{"formula": "ZrRhAuZn", "sg": "No. 119", "xc": "DFT (r2SCAN)", "colour CIELAB (L*)": 79, "colour CIELAB (a*)": -1, "colour CIELAB (b*)": 6, "colour CIELAB (C*)": 6}